Calculated properties

[r2SCAN+U] Ca5VO6 in C2/m: E_f = -3.1 eV atom⁻¹
[r²SCAN] Zr6Rh7Al16 in Fm-3m, No. 225: E_f = -0.9 eV atom⁻¹